DFT results

Calculations on the band of the rock of CH3 bonded to N (mixed with the rock of CH3 bonded to C; the lower in wavenumber of 2 such; 5 modes per cell) at the reacting site after the step N-H* + Hf(NEtMe)4 → N-Hf(NEtMe)3* + HNEtMe on low-cristobalite SiO2(101) (NH2 coverage: 4.9 nm⁻²) (1.6 nm² cell) with r²SCAN+rVV10 (remark: such values missed their lab check in r2SCAN+rVV10; one of several forms of this termination; the product may have lower forms) yield a lowest harmonic normal-mode frequency within the band of 1097 cm-1, a highest harmonic normal-mode frequency within the band of 1130 cm-1, a harmonic vibrational frequency for an electric field normal to the surface of 1103 cm-1 and a harmonic IR band position for light polarized parallel to the surface of 1108 cm-1.
Calculations on the band of the Si-H stretch of SiH bonded to three Si (the lower in wavenumber of 2 such; 2 modes per cell) at the reacting site after the step Si-H* + Hf(NEtMe)4 → Si-Hf(NEtMe)3* + HNEtMe on fully H-covered Si(111) surface (one terminal H per first-layer Si) (1.2 nm² cell) with r²SCAN+rVV10 (remark: the product may have lower forms) yield a lowest harmonic normal-mode frequency within the band of 2113 cm-1 and a highest harmonic normal-mode frequency within the band of 2122 cm-1.